bare Ti(0001), ordered monolayer of the phosphonic acid C10H6F17O3P (R-PO(OH)2 → RPO3H* + ½ H2, R = 1H,1H,2H,2H-perfluorodecyl), 2.69 molecules per nm², 1 per cell by BEEF-vdW on rev-vdW-DF2 geometries (remark: not checked against measurements; r2SCAN+rVV10's magnetism here may be an artefact; a packing that reacted further is lower, so the layer may not last; without spin, though the layer may be magnetic) → energy of reaction per attached molecule starting from the unfunctionalised substrate and the gas (negative if downhill) -4.38 eV
gaseous Co(NO), name: nitrosylcobalt by binary-encounter-Bethe (BEB) theory on Hartree-Fock orbitals with an ωB97M-V threshold (remark: not checked against measurements; its ionization threshold is unsure; Hartree-Fock's electronic state differs from DFT's, so it's rougher; a ground state's spin is unsure; spin-contaminated; lacks the spin-orbit correction) → electron-impact ionisation rate coefficient for Maxwellian electrons at kT = 2 eV 5e-16 m³/s, electron-impact ionisation rate coefficient for Maxwellian electrons at kT = 3 eV 2.7e-15 m³/s, electron-impact ionisation rate coefficient for Maxwellian electrons at kT = 5 eV 1.3e-14 m³/s, electron-impact ionisation rate coefficient for Maxwellian electrons at kT = 10 eV 5.2e-14 m³/s
gas-phase dissociation LaCl2(NHtBu) → LaCl2 + NHtBu by B2GP-PLYP-D3(BJ)//ωB97X-D3(BJ) (remark: not checked against measurements) → BDE at 0 K 4.02 eV
(101) face of α-cristobalite (SiO₂) bearing 4.9 single silanols (≡Si–OH) per square nanometre, reaction O-Si(OEt)3* + N2H4 → O-Si(OEt)2(NHNH2)* + EtOH (co-reactant's ligand exchange; following O-H* + Si(OEt)4 → O-Si(OEt)3* + EtOH; the grafted Si is bonded to one O of the surface), in-plane supercell area of 1.63 nm² by transition-state theory on r2SCAN+rVV10 (remark: this method missed its lab check on barriers; a higher saddle may lie on the way; the products lie above the transition state) → log10 surface reaction rate constant (s⁻¹, from the adsorbed state, 400 °C) 2.1
4H-SiC:Be (P63mc, [Be] = 1.3×10²¹ cm⁻³, 2.78% of Si sites), ordered array of neutral impurities on hexagonal (h) sites, 4 nearest-neighbor C, pure host's r2SCAN lattice, local symmetry 3m, spin-orbit coupling neglected by DFT (r2SCAN) (remark: the same calculation in HSE06 missed its lab check; another form is close in energy, and other methods may prefer it) → m*_opt along c (rigid-band model of the undoped host at the same hole density) 1.08 m_0, optical effective mass in the plane normal to c of the pure host with the Fermi level rigidly shifted to give the same hole density 1.15 m_0
interstitial H in amorphous In-Sn-Zn-O with an In:Sn:Zn atomic ratio of 1:1:1, avg. over sites by hybrid DFT (HSE06) (remark: a learned potential made the glass; not checked against measurements) → Em,min for one proton hop to another O, q = +1 0.70 eV
wurtzite AlN in P6₃mc, Fe-for-Al substitution (Fe_Al), charge +1, spin 2, about C3v symmetry, nucleus: N with 1 Fe at 1.89 Å and 3 Al at 1.95 Å, 1.89 Å from the atom with the most spin by r2SCAN on HSE06 geometries (remark: in a test radical the isotropic part was over 25% off the all-electron value) → isotropic hyperfine parameter A_iso of ¹⁴N 0.37 MHz, nitrogen-14 anisotropic hyperfine parameter (A∥ − a)/2 -2.55 MHz
HfO₂:La,H (P21/c monoclinic) with 6.25% cation-site La and 3.12% anion-site H, zero stress, one Hf₃₀La₂O₆₂H₂ special quasirandom structure (SQS) by DFT-LDA (remark: not checked against measurements) → direction-averaged optical permittivity 5.01
HfO₂ in Pca2₁, Zr–vacancy complex (Zr_Hf–V_O), charge -1, spin 1/2, on the O site with 4 Hf at a mean 2.18 Å, about C1 symmetry, nucleus: Zr with 6 O at 2.10 to 2.42 Å, part of the defect and with the most spin by hybrid DFT (HSE06) (remark: hardly checked against measurements for such a metal; much of the isotropic part may be the PAW potential's error; the isotropic part is numerically unsure by about 3 MHz; the electron may be partly the host's own; the orbital term is left out, and may be large; the isotropic part lacks core polarization) → isotropic component of the ⁹¹Zr hyperfine tensor 45.7 MHz
cyclo[CCHCHCHCHCHCHCH]* on Al/Cu-terminated η2 CuAl (001) (cell axes b < c < a) by RPBE//rev-vdW-DF2 (remark: the same calculation in rev-vdW-DF2 missed its lab check) → formation energy ΔEf with respect to gaseous CH₄ and H₂ 11.14 eV
reaction Ni(CH2CHCH2)Cp(g) + 3 CH3CH2OH(g) → Ni(s) + 8/3 CH3CHCH2(g) + 3 CH3CHO(g) by r2SCAN+rVV10//rev-vdW-DF2 (remark: this method missed its lab check, putting depositions too far uphill) → electronic contribution to the reaction energy 0.63 eV, Gibbs reaction energy at 200 °C, all gases at 1 bar each -1.23 eV, Gibbs reaction energy at 300 °C, all gases at 1 bar each -1.57 eV, Gibbs reaction energy at 400 °C, all gases at 1 bar each -1.89 eV
non-crystalline In–Ga–Zn oxide with [In]:[Ga]:[Zn] = 1:3:6, O atom (bonded to 1 In and 3 Zn; 2.82 Å from the defect) at an O vacancy holding two H (charge 0; as two H on metals; the missing O was bonded to 4 Zn; nearest metals Zn at 1.8 Å, Zn at 2.1 Å, Zn at 2.4 Å, Zn at 2.8 Å and Ga at 3.4 Å) by DFT (r2SCAN) (remark: not checked against measurements; a learned potential made the glass; with the core hole its sign may differ) → initial-state oxygen 1s core-electron binding energy minus its mean value in the film without defects -0.51 eV, initial-state chemical shift of the O 1s XPS binding energy from the same atom's defect-free value -0.02 eV
β-Si₃N₄(0001) slab covered with 6.0 Cl/nm² and 6.0 NH/nm², etch step (*N)2SiCl2 + HF(g) → (*N)SiCl2F + *NH (HF breaking the Si-N back bond; once the site has reacted with 1 HCl; the site also has a dative bond to *NH2), simulation cell of 1.50 nm² by rev-vdW-DF2//r2SCAN+rVV10 (remark: r2SCAN+rVV10 missed its lab check on barriers; a barrierless path may exist; includes the relief of any strain from the step before; other bonds change too) → reverse barrier height 2.24 eV
Zn_2 on Ru(0001) with 1 ML of H in fcc hollows, unreacted with the surface by RPBE (remark: the same calculation in r2SCAN+rVV10 missed its lab check) → total energy difference, heaped or upright configuration minus flat-lying configuration 0.02 eV
(110)-oriented CuCl surface, ligand transfer Cl* + Htfac → tfac* + HCl (tfac = trifluoroacetylacetonate), which hands tfac to a top Cu atom (originally bonded to 3 Cl), surface area of 1.60 nm² per cell by r2SCAN+rVV10 (remark: this method missed its lab check on barriers; includes a rearrangement after desorption; no saddle was found; the whole slab distorted, so it may not be the real surface) → overall activation energy with desorption included, taken as the largest climb from any state to a later one 2.09 eV
gas-phase reaction Ge(OAc)2 → Ge(OAc) + OAc by a collision-limit estimate on ωB97M(2)//PBE0-D3(BJ) (remark: not checked against measurements) → upper bound on log10(k∞/s⁻¹) at 200 °C -26.3, upper bound on log10(k∞/s⁻¹) at 300 °C -18.4, upper bound on log10(k∞/s⁻¹) at 400 °C -12.9